{"compound": "CeAgGe(11-20)", "space_group": "P63mc, no. 186", "system": "4.5 Å thick film", "method": "GGA-PBEsol", "⟨d_NN⟩ [angstrom]": 2.798, "film thickness (nucleus to nucleus) [angstrom]": 2.672, "smallest interatomic separation [angstrom]": 2.682}
{"compound": "Ca2ZnNAs(010)", "space_group": "P21/m, no. 11", "system": "5.7 Å thick film", "method": "HSE", "⟨d_NN⟩ [angstrom]": 2.194, "film thickness (nucleus to nucleus) [angstrom]": 5.101, "smallest interatomic separation [angstrom]": 1.833}
{"compound": "nickel dioxide", "space_group": "R-3m, no. 166", "system": "two-dimensional (2D) nanosheet, 3-layer", "method": "HSE06+D3", "⟨d_NN⟩ [angstrom]": 1.846, "vertical distance between the top and bottom atoms [angstrom]": 11.08, "mean layer spacing [angstrom]": 4.605}
{"compound": "zirconium triselenide", "space_group": "P21/m, no. 11", "system": "two-dimensional (2D) nanosheet, 2-layer", "method": "r2SCAN+D3(BJ)", "⟨d_NN⟩ [angstrom]": 2.539, "vertical distance between the top and bottom atoms [angstrom]": 15.62, "mean layer spacing [angstrom]": 9.410}
{"compound": "Cd3ZnS2Se2(010)", "space_group": "Amm2, no. 38", "system": "5.3 Å thick film", "method": "GGA-PBEsol", "⟨d_NN⟩ [angstrom]": 2.447, "film thickness (nucleus to nucleus) [angstrom]": 4.823, "smallest interatomic separation [angstrom]": 2.390}
{"compound": "Pd2AuSi4", "space_group": "R-3m", "system": "(10-11) surface, 10.0 Å film", "method": "r²SCAN", "⟨d_NN⟩ [angstrom]": 2.450, "film thickness (nucleus to nucleus) [angstrom]": 8.322, "smallest interatomic separation [angstrom]": 2.402}
{"compound": "Cd2SeTe(100)", "space_group": "P4/nmm, no. 129", "system": "8.3 Å thick film", "method": "r²SCAN", "⟨d_NN⟩ [angstrom]": 2.644, "film thickness (nucleus to nucleus) [angstrom]": 8.233, "smallest interatomic separation [angstrom]": 2.579}
{"compound": "Cs2ScAgF6(110)", "space_group": "Fm-3m, no. 225", "system": "12.6 Å thick film", "method": "HSE", "⟨d_NN⟩ [angstrom]": 2.261, "film thickness (nucleus to nucleus) [angstrom]": 12.05, "smallest interatomic separation [angstrom]": 1.946}
{"compound": "BaCaNi4Ge2(11-20)", "space_group": "P-6m2, no. 187", "system": "10.2 Å thick film", "method": "r²SCAN", "⟨d_NN⟩ [angstrom]": 2.494, "film thickness (nucleus to nucleus) [angstrom]": 9.576, "smallest interatomic separation [angstrom]": 2.310}
{"compound": "Sc3NiGa3Ge2(10-10)", "space_group": "P-62m, no. 189", "system": "22.9 Å thick film", "method": "r²SCAN", "⟨d_NN⟩ [angstrom]": 2.578, "film thickness (nucleus to nucleus) [angstrom]": 21.55, "smallest interatomic separation [angstrom]": 2.439}
{"compound": "Au5Zn2(001)", "space_group": "C2/c, no. 15", "system": "3.7 Å thick film", "method": "r²SCAN", "⟨d_NN⟩ [angstrom]": 2.572, "film thickness (nucleus to nucleus) [angstrom]": 2.430, "smallest interatomic separation [angstrom]": 2.535}
{"compound": "VPt2Pd6(100)", "space_group": "Fmmm, no. 69", "system": "7.7 Å thick film", "method": "r²SCAN", "⟨d_NN⟩ [angstrom]": 2.564, "film thickness (nucleus to nucleus) [angstrom]": 5.922, "smallest interatomic separation [angstrom]": 2.493}